DFT results

Q: What does r2SCAN+rVV10 give for the etch step *AlBr + *Br → AlBr2(g) (the Al is an adatom, and takes Br from the terrace) on NiAl(110) with 4.3 Br per nm² on its terrace (0.92 nm² cell)?
A: The aluminum-bromine distance in the transition-state geometry, for the bond that forms is 2.81 angstrom, the Ni-Br separation at the saddle point (bond broken in the reaction) is 2.72 angstrom and the lower bound on the imaginary frequency of the transition state is 47 cm-1.